AuSn4Sb2 (C2/m), (100) surface, 11.9 Å film by PBEsol → surface energy γ 0.39 J/m²
GaNb2C (R-3m), (11-20) slab, 6.2 Å film by HSE06 → work function 3.57 eV
Sc4Te5Se (C2) by r2SCAN → ΔEf -1.49 eV atom⁻¹
AlCu5Pt6 (Cmmm), (010) slab, 17.6 Å film by HSE06 → work function 5.07 eV
In2Sr3P4 (Pnnm), (001) slab, 8.6 Å film by PBEsol → surface energy γ 0.86 J/m²
SnRh2Ba (P6_3/mmc), (10-10) slab, 11.8 Å film by HSE06 → D(E) averaged from about 0.2 eV below to about 0.2 eV above EF 0.442 states/eV per atom
CuNbTe2 (P2_1/m), (010) slab, 3.8 Å film by r2SCAN (remark: doubtful: the gap is so narrow that the bands may be crossed or inverted) → calculated direct band gap 0.301 eV
Al4LuLa3O12 (Im-3m) by AM05 → me* 0.51 m0
CdCs3Br5 (I4/mcm), point defect Zn_{Cd}, 1 in 4 by PBEsol+D3(BJ) (remark: doubtful: it includes the strain energy of another functional's geometry) → ΔE_sub -0.34 eV
Al2Ga2Yb (I4/mmm) by SOGGA → D(E) averaged from about 0.4 eV below to about 0.4 eV above EF 0.326 states/eV per atom
YMg2As2 (P-3m1), (11-20) slab, 10.7 Å film by HSE06 → work function 3.31 eV
Hf5In (P-62m), (10-10) surface, 14.1 Å film by LDA → work function 2.93 eV
Sn2Zr3Se8 (C2/m) by r2SCAN → ΔEf -1.17 eV atom⁻¹
Ga5Zn3Sr2 (P-4m2), point defect V_{Zn}× (5-fold site), 30-atom cell, from the pure elements by HSE06 (remark: doubtful: it includes the strain energy of another functional's geometry) → E_form 1.15 eV
Ti2ScKO6 (C2/c), (001) slab, 11.7 Å film by EV93 → ionization potential (IP) 5.49 eV
ordered Zr0.5Ti0.5AsTe0.25Se0.75 (C2) by PET-OMAD-S (machine-learned potential) → bulk modulus K 89 GPa
HfTa5C6 (P-3m1), neutral C vacancy (site 2 of 3), 48-atom cell by r²SCAN+SOC → D(E) averaged from about 0.4 eV below to about 0.4 eV above EF 0.292 states/eV per atom
Pt2Mg5 (C2/c), (001) slab, 11.2 Å film by HISS (remark: doubtful: it includes the strain energy of another functional's geometry) → surface energy γ 1.30 J/m²
Ga3In4As2Sb5 (P1) by LDA → D(E) averaged from about 0.4 eV below to about 0.4 eV above EF 0.512 states/eV per atom
Ba5SrTiO8 (Immm) by SevenNet-l3i5+D3(BJ) (machine-learned potential) → mean atomic volume 19.9 Å^3/atom
Sc2FeCo3 (R-3m), Ti substituting for Sc, 1 in 8 by PBEsol → D(E) averaged from about 0.4 eV below to about 0.4 eV above EF 1.097 states/eV per atom, spin polarization P close to the Fermi level -21.67 %, total spin moment per cell 12.57 μB, maximum local spin moment 1.849 μB
CsNaPo (P4/nmm) by TASK → me* 0.27 m0
Y7CoI12 (R-3), neutral I vacancy (site 1 of 2), 40-atom cell, from the pure elements by BLYP (remark: doubtful: it includes the strain energy of another functional's geometry) → E_form 3.04 eV
Al7PAs6 (R3m), point defect V_{As}× (site 4 of 6), 42-atom cell by HSE03 → calculated energy of the lowest unoccupied state relative to the highest occupied state 0.000 eV, total spin moment per cell 1 μB, maximum local spin moment 0.072 μB
BaMgAu2Al2 (P-3m1) by PBEsol → ΔEf -0.58 eV atom⁻¹
Sn5NiY3 (P31m), point defect V_{Sn}× (9-fold site), 27-atom cell, from the pure elements by LDA (remark: doubtful: it includes the strain energy of another functional's geometry) → E_form 1.18 eV
ordered Hf0.5Zr0.25Ti0.25S2 (Pm) by HSE06+D3 → calculated direct band gap 1.563 eV
ZnRuLaSr3O8 (Amm2) by HLE16 → maximum local spin moment 2.078 μB
Cu3K2Ge5O14 (P-1), point defect In_{Ge} (site 3 of 3), 1 in 5 by PBEsol → ΔE_sub 1.74 eV
Ca2AlGeAs (P21/m), (010) surface, 4.2 Å film by r2SCAN → surface energy γ 0.90 J/m²
Ba2MgUO6 (Fm-3m), neutral H interstitial, 40-atom cell by HSE06 → calculated maximum bandgap in the neighbourhood of the Fermi energy 1.797 eV, calculated energy of the lowest unoccupied state relative to the highest occupied state 1.427 eV, total spin moment per cell 1 μB, maximum local spin moment 0.818 μB
Cs2Zn3S4 (Ibam) by HSE06 → calculated maximum bandgap in the neighbourhood of the Fermi energy 3.909 eV, calculated energy of the lowest unoccupied state relative to the highest occupied state 3.909 eV